r2SCAN meta-GGA predicts that rhombohedral Co15Al13 in R-3 has an average volume per atom of 11 Å3/atom. r2SCAN+rVV10 predicts that monoclinic As2TeO8 in P2_1/c has an E_f of -1.1 eV per atom. r2SCAN+rVV10 gives LiGa3SnP4 in P3m1 (remark: with spin-orbit coupling) an energy above the convex hull of competing phases of 41 meV atom⁻¹. phonons at Γ and the response to a field (r2SCAN) gives triclinic CuAu3O6 in P1 (temperature: 900, bands: hse06, carriers: electrons, doping: 19) a static dielectric constant εs (AMSET input) of 10.8 and an effective polar phonon energy of 64 meV. HSE06 hybrid DFT predicts that rhombohedral indium hydroxide in R-3 has a calculated band gap of 4.6 eV. As measured, In(OH)3 (Im-3) has a band gap of 5.17 eV. r2SCAN+rVV10 gives trigonal B3AsSe2 in P3m1 an E_f of -0.1 eV per atom. r2SCAN meta-GGA gives orthorhombic NiZn2 in Immm an average volume per atom of 12 Å3/atom. r2SCAN meta-GGA gives monoclinic NaCu3Hf2O6(13-1) in C2/m a specific surface energy of 0.9 J m-2. r2SCAN meta-GGA gives monoclinic K2Al4SnTe8 in C2 an E_f of -0.7 eV per atom. GGA-PBEsol predicts that hexagonal Sc2AsTe in P6_3/mmc has an average volume per atom of 22 Å3/atom. anisotropic Eliashberg theory in r2SCAN predicts that hexagonal KMgB4 in P6/mmm (spin-orbit: if heavy) has an anisotropic Eliashberg Tc (r2SCAN, with any spin-orbit correction) of 50.2 K. r2SCAN+rVV10 gives hexagonal Hf3TeSe2 in P-62m an incompressibility of 129 GPa.